SevenNet-l3i5 (machine-learned potential) predicts that Hf2W2AlC3 in No. 164 (-1.5% biaxial strain in the (0001) plane) has a strain energy per atom of 4.466 meV/atom and a mean in-plane normal stress in the tension-positive convention of -3.570 GPa.
PBE+U gives TlMn6VO12 in No. 12 a formation enthalpy of -1.88 eV/atom.
r²SCAN predicts that Ba2SrWO6 in No. 148 has a calculated min. direct gap of 3.436 eV.
GGA-PBEsol predicts that Hf2ZrNbO8 in No. 25 has a V/N of 10.8 A^3/atom.
PBE+D3(BJ) gives Ge9Sn2Si in No. 8 (+1.5% uniaxial strain along [001]) a D(E) averaged from about 0.4 eV below to about 0.4 eV above EF of 0.048 states/eV per atom.
PET-OMAD-S (machine-learned potential) predicts that Ba2ZrTiO6 in No. 123 (-1.6% uniaxial strain along [001]) has a strain energy per atom of 2.973 meV/atom and a uniaxial stress (+ tensile, − compressive) of -4.454 GPa.
GGA-PBEsol predicts that TaSiC2 in P3m1 (on the lattice of VSiC2) has a D(E) averaged from about 0.2 eV below to about 0.2 eV above EF of 0.269 states/eV per atom.
HSE06@PBE predicts that BaLaBiCl8 in No. 5 (+2% uniaxial strain along [010], other dimensions held) has a calculated min. direct gap of 4.391 eV.
DFT-LDA predicts that BAs in P63/mmc has a lowest ω_opt(Γ) (< 0 if imaginary) of 30.12 1/cm.
SevenNet-0+D3(BJ) (machine-learned potential) predicts that ZrGeSi2O8 in No. 35 has a V/N of 9.6 A^3/atom.
GGA-PBEsol gives Hf3Ru3As2P in P-6 (-1.5% biaxial strain in the (11-20) plane) a D(E) averaged from about 0.2 eV below to about 0.2 eV above EF of 0.561 states/eV per atom, a strain energy per atom of 8.613 meV/atom and a mean in-plane normal stress in the tension-positive convention of -5.833 GPa.
HSE gives a sheet of ZrSSe an E_vac − E_VBM of 6.43 eV.